DFT results

crystal  space group  theory  hole mass (harmonic mean over directions) [m_e]
Pb$_2$ZrSnO$_6$  P4mm  RPBE  1.264